First-principles data

At the rev-vdW-DF2 level, SiH4 adsorbed on Si-terminated CoSi2(111) precovered with 2.7 (Cp) per nm² (1.49 nm² cell) (remark: this method missed its lab check on clean surfaces; the search may have missed a lower arrangement of the layer; the clean surface's cell may differ in width) shows a coverage-induced change in adsorption energy from the clean surface (positive if weaker) of -0.04 eV.
According to ωB97X-D3(BJ), the transition state of the gas-phase ligand exchange Ti(CH3)Cl3 + AlH(CH3)2 → TiHCl3 + Al(CH3)3 (singlet path, step 1 of 2) has an imaginary frequency ν‡ (absolute value) of 146 cm⁻¹, a Ti···Al separation in the additional bonding contact between the reactants of 2.75 angstrom, a Mayer bond order of the additional Ti–Al bond between the two reactants of 0.28, a Cl···Al separation in the additional bonding contact between the reactants of 2.78 angstrom, a Mayer bond order of the additional Cl–Al bond between the two reactants of 0.20 and a Hirshfeld charge of the first reactant fragment of -0.09 e.
According to r2SCAN+rVV10, the reaction ZrCl4 → ZrCl3* + Cl* (dissociative adsorption) on bare α-quartz SiO2(0001), closed by siloxane bridges (1.44 nm² cell) (remark: not checked against measurements) has a reactant Ead (negative for exothermic adsorption) of -0.41 eV and a reaction energy referenced to the separated reactants, for the most favorable site found of 2.99 eV.
According to HSE06 ΔSCF on r2SCAN+rVV10 geometries, an N atom (bonded to 2 C and Hf) of intact adsorbed Hf(NEtMe)4 on clean (0001) surface of β-Si3N4 (surface coverage 0.67 nm⁻²) (remark: its lab check passed, but had no case like this; the surface is metastable, as it has a lower form; partly dissociated, with a bond stretched by over 18%) has a N 1s core ionization energy (relative to the vacuum level of the surface with no adsorbate, calibrated using one experimental peak) of 403.30 eV and a N 1s CLS relative to the substrate component of 0.64 eV.
According to r2SCAN on r2SCAN+rVV10 geometries, reacted hexafluoroacetylacetone (enol) (split into C5HF6O2 (with no bond to the surface) and H (on N)) on GaN(0001) with 0.75 ML NH2 and 0.25 ML NH3 together capping every top Ga atom (surface coverage 0.95 nm⁻²) (remark: the slab has an unscreened polarization field; other products may be lower) has a change in vacuum level on adsorption (after minus before) of 1.38 eV.
According to r2SCAN+rVV10//rev-vdW-DF2, the reaction of adsorbed NH3 with adsorbed I to give adsorbed NH2 and adsorbed HI on Mo(110) pre-covered with 6.2 I atoms per nm² (lateral cell area: 1.12 nm²) (remark: the same calculation in rev-vdW-DF2 missed its lab check on clean surfaces' barriers; the barrier may be too high, as the path starts above the reactants' lowest state) has an activation energy relative to the separately adsorbed reactants of 2.01 eV and a reverse barrier referenced to the products adsorbed separately of 0.31 eV.
At the RPBE level, Ti substituting for Ni at the coincidence interface of NiAl(110) with Si-terminated 3C-SiC(111) (one solute atom per 1.16 nm², matched at 10:14 surface cells, rotated by 10.9°, SiC strained by 1.4% and -0.6%) (remark: the same calculation in r2SCAN missed its lab check; an idealized interface, with no sites tried inside the SiC) shows a Rice-Wang change in work of separation per solute atom, solute on the NiAl fracture surface (negative if embrittling) of 1.39 eV.
According to PBE0-D3(BJ)//ωB97X-D3(BJ) (ωB97X-V for some structures), the gas-phase ligand exchange MoI4 + SiH2Cl2 → MoHI3 + SiHCl2I (remark: not checked against measurements) has a Δ‡H at 298 K (triplet PES, referenced to separated reactants) of 70.0 kJ mol⁻¹.
According to r2SCAN on HSE06 geometries, the Lu_Hf-Vac_O associate in monoclinic HfO2 [P21/c] (charge 0, spin 1/2, on the O site with 3 Hf at a mean 2.08 Å, about C1 symmetry, nucleus: Hf with 6 O at 2.03 to 2.22 Å, with the most spin) has a ∫(ρ↑ − ρ↓) dV over the atom's Voronoi cell of 0.289 electrons.
At the r2SCAN with HSE06 band edges level, the Co_Ga defect in cubic ordered Ga0.75Al0.25P [P-43m] (alloy with ordered site occupancies, growth conditions best suited to forming the defect, μ_Co − μ_Co(elemental) = -0.53 eV, μ_Ga − μ_Ga(elemental) = -0.54 eV) (remark: the defect may not keep this charge in a larger cell; an unsure finite-size correction; not checked against measurements) shows a defect formation energy at the valence band maximum (q = -3) of 7.61 eV.
At the r2SCAN on HSE06 geometries level, N on O's site next to Sr on Hf's site in HfZrO4 [Pc] (polar orthorhombic phase, Hf and Zr in alternate (001) planes, charge +2, spin 1/2, on the O site with 2 Hf and 1 Zr at a mean 2.11 Å, about C1 symmetry, nucleus: N with 2 O at 1.32 to 1.35 Å, 1 Zr at 2.23 Å, 1 Sr at 2.53 Å and 1 Hf at 2.65 Å, part of the defect and with the most spin) (remark: in a test radical the isotropic part was over 25% off the all-electron value) shows a ¹⁴N isotropic hyperfine coupling constant of 46.7 MHz and a ¹⁴N anisotropic hyperfine constant b (A∥ = a + 2b) of 34.7 MHz.
At the ωB97X-D3(BJ) level, the gas-phase reaction HfCpCl3 + SiH3OH → Hf(OSiH3)Cl3 + CpH (second reactant: a molecular model of a lone silanol, in its smallest model; surface modeled: silica) shows a ΔSr(T = 298 K, P = 1 bar) of 13.2 J/(mol K).
At the r2SCAN meta-GGA level, hexagonal V2AlC [P63/mmc] (MAX phase, uniaxial tension along [0001], all other stress components relaxed) shows a volume change at 1% tensile strain of 0.5 %, a volume change at 2.5% tensile strain of 1.4 %, a volume change at 5% tensile strain of 3.0 %, a volume change at 7.5% tensile strain of 4.7 %, a volume change at 10% tensile strain of 6.6 % and a volume change at 12.5% tensile strain of 8.6 %.
According to HSE06 on r2SCAN geometries, an O atom (bonded to 3 Ga; 3.88 Å from the defect) at an O vacancy (charge 0; the missing O was bonded to 3 Ga; nearest metals Ga at 1.7 Å, Ga at 2.2 Å, Ga at 2.2 Å, Ga at 3.4 Å and Ga at 3.5 Å) in amorphous oxide of In and Ga in the atomic ratio 1:5 (remark: such values missed their lab check; a learned potential made the glass; includes a lasting rearrangement of the glass) has a C_Q(¹⁷O) of 5.91 MHz.
According to HSE06 on r2SCAN geometries, an O atom (bonded to 3 In; to 4 In without the defect; 3.34 Å from the defect) at an O vacancy (charge 0; the missing O was bonded to 3 In; nearest metals In at 1.8 Å, In at 1.9 Å, In at 2.4 Å, Zn at 3.0 Å and In at 3.8 Å) in amorphous oxide of In and Zn in the atomic ratio 5:1 (remark: such values missed their lab check; a learned potential made the glass) has a C_Q(¹⁷O) of 3.80 MHz.
At the transition-state theory on HSE06-D3(BJ)//r2SCAN+rVV10 level, the reaction GeH3C4H9(g) → GeH2C4H9* + H* (dissociative adsorption) at the two atoms of one dimer (bare Ge and bare Ge) on 2×1-reconstructed Ge(001), otherwise H-terminated (lateral cell area of 2.56 nm²) (remark: r2SCAN+rVV10 missed its lab check on barriers) shows a log10(k/s⁻¹) from the adsorbed state at 300 °C of 8.0, a log10(k/s⁻¹) from the adsorbed state at 400 °C of 8.6 and a log10(k/s⁻¹) from the adsorbed state at 500 °C of 9.1.
According to HSE06 ΔSCF on r2SCAN+rVV10 geometries, a C atom (bonded to N and 3 C; C-N 1.46 Å, C-C 1.53 to 1.54 Å) of intact adsorbed Mo(NtBu)2(NMe2)2 on amorphous Al2O3 with a surface OH density of 7.2 nm⁻² (surface coverage 0.45 nm⁻²) (remark: its lab check passed, but had no case like this; one small patch, and a learned potential made the glass; the surface is metastable, as it has a lower form; at best metastable, as a reacted form is lower; a bond of the surface opens) has a C 1s core ionization energy (relative to the vacuum level of the surface with no adsorbate, calibrated using one experimental peak) of 291.45 eV.
According to ωB97X-D3(BJ), the post-reactive complex for TaH2F3 + AlH3 → TaH3F2 + AlH2F (ligand exchange, gas phase) (spin singlet) has a Mayer bond order of the additional H–Al bond between the two reactants of 0.44 and a Hirshfeld charge of the first reactant fragment of -0.15 e.
According to DD-PBE0 on HSE06 geometries, the La_Hf-H_i associate in tetragonal HfSiO4 [I41/amd] (charge +1, spin 1/2, about C1 symmetry, nucleus: Hf with 8 O at 2.03 to 2.30 Å, 2.08 Å from the atom with the most spin) (remark: the defect's images may have set the spin's place) has a ∫(ρ↑ − ρ↓) dV over the atom's Voronoi cell of -0.013 electrons.
At the rev-vdW-DF2 + harmonic transition-state theory level, B out-diffusion at the Si/Ti-terminated TiSi(210) surface (axes b < c < a, 1.0 B atoms/nm², from its most stable site up to 2.15 Å deep to that on the surface) (remark: not checked against measurements; run without spin, though it may be magnetic; a host atom moved far off its site; the saddle leads to a state with a displaced host atom) shows a decadic logarithm of the 200 °C rate coefficient in s⁻¹ of -9.6, a decadic logarithm of the 300 °C rate coefficient in s⁻¹ of -5.6 and a decadic logarithm of the 400 °C rate coefficient in s⁻¹ of -2.9.
According to r2SCAN meta-GGA, an O atom (bonded to 2 In and 2 Zn; 3.08 Å from the defect) at interstitial H (charge -1; as H on metal; nearest metals In at 1.9 Å, In at 2.0 Å, In at 3.0 Å, Zn at 3.5 Å and Zn at 3.6 Å) in non-crystalline In–Ga–Zn oxide with [In]:[Ga]:[Zn] = 2:1:3 (remark: such values missed their lab check; a learned potential made the glass; usually not the lowest form at this charge; includes a lasting rearrangement of the glass) has a C_Q(¹⁷O) of 2.85 MHz and an EFG tensor asymmetry of 0.34.
At the binary-encounter-Bethe (BEB) theory on Hartree-Fock orbitals with an ωB97M-V threshold level, gaseous WCl (name: tungsten monochloride) (remark: not checked against measurements; its ionization threshold is unsure) shows a total cross section for ionization by electron impact at 10 eV of 0.499 Å² and a total cross section for ionization by electron impact at 12 eV of 1.31 Å².
At the r2SCAN meta-GGA level, oxygen on the nitrogen site near the Al2O3/GaN(0001) interface (d = 0.9 Å into GaN, interface 1: Ga-polar GaN(0001)/Al2O3) (remark: one site in one model; a metastable level in HSE06; the same calculation in HSE06 missed its lab check) shows an Et − Ev (0/-1), GaN of 2.19 eV.
According to DFT-LDA, polar orthorhombic (Pca21) HfO2 with La on 6.25% of the cation sites and Nb on 6.25% of the cation sites ((001) film at +2% biaxial strain, one quasi-random Hf28La2Nb2O64 cell, uniform polarization reversal with oxygen crossing the cation planes, through Pbcm) (remark: not checked against measurements) has a ferroelectric switching energy barrier of 150.8 meV per formula unit, an E_reversed − E_initial (dopants fixed in place) of 1.1 meV per formula unit and a spontaneous polarization Ps (half the switched charge along c) of 69.8 μC/cm2.